Simulation summary

Al₆P₅As in Pmm2, orthorhombic was studied in DFT (LDA), where its theoretical max. energy gap near E_F equals 1.254 eV and its theoretical energy gap between occupied and unoccupied states equals 1.254 eV.
The (110) surface of TiMoGe2Si2 in F222 (6.3 Å film) was studied in DFT (LDA) (remark: doubtful: it includes the strain energy of another functional's geometry), where its surface energy γ equals 2.20 J m⁻².
Ga substituting for Si in Y2AlSi2 in C2/m (1 in 14) was studied in DFT-PBE, where its substitutional energy equals 0.47 eV.
Within DFT-HSE06, a freestanding sheet of BiSbS₃ in R3m, rhombohedral (3-layer-thick film) is found to have a theoretical E_g of 0.91 eV.
A freestanding sheet of Hf₂TiSe₆ in C2/m, monoclinic (1 monolayer) was studied in DFT (LDA), where its theoretical E_g equals 0.00 eV.
Within DFT-PBE, a neutral Ba vacancy (V(Ba)) in cubic perovskite BaZrO₃ (40 atoms per supercell) is found to have a mean outward relaxation of the nearest neighbours around the defect of 0.121 Å and a largest displacement magnitude among host-lattice atoms of 0.121 Å.
Within rev-vdW-DF2, CsSrCl₃ in Cm, monoclinic (remark: doubtful) is found to have an atomic volume of 36.3 Å^3/atom.
The (10-10) surface of PdNi in R-3m (5.4 Å film) was studied in DFT-PBEsol, where its mean nearest-neighbor separation equals 2.478 Å, its z_max − z_min of the slab's atomic positions equals 4.614 Å and its shortest interatomic distance equals 2.392 Å.